DFT results

fluorinated wurtzite-phase ZnO(10-10) carrying 11.9 F/nm², surface Zn atom (bonded to 2 O and F, and to Cl of the adsorbate; 1.2 Å below the adsorbate-free surface's top heavy atom) beside reacted SiMe3Cl (split into C3H9Si (on F) and Cl (on Zn)), adsorbed at a surface density of 0.75 × 10¹⁴ per cm² | r2SCAN+rVV10 (remark: the surface is metastable, as it has a lower form; other products may be lower) | shortest Zn–O bond: 1.90 angstrom | longest Zn-O bond distance: 2.08 angstrom | zinc–fluorine bond length: 1.95 angstrom | length of the Zn-Cl bond to the adsorbed species: 2.29 angstrom